Calculated properties

BaMgAsH in P4/nmm, temperature: 300 by HSE06 => c-axis lattice thermal conductivity at room temperature from the Boltzmann transport equation with HSE06 2.62 W/(m K)
AlSiCN in Pmc2_1 by r2SCAN => volume 10.4 Å^3/atom